First-principles data

amorphous InGaZnO4, reaction Ga-O + HF → Ga-F + H-O of one molecule with one Ga-O bond, at one 1.89 Å bond picked for a low product, with the attacked Ga bonded to 5 O, and the leaving O to 2 Ga and 1 Zn at angles of 96° and 149° to the bond, in the product
functional: r²SCAN+rVV10
remark: a learned potential made the glass; other bonds change too; the molecule falls apart with no barrier; the attacked bond doesn't fully break
Ga–O distance (attacked atom to leaving atom): 2.11 Å
d(Ga–F) between the attacked atom and the F from the molecule: 2.10 Å
separation between the incoming molecule's F and the transferred H: 3.37 Å
distance d(O–H) between the leaving and transferred atoms: 1.01 Å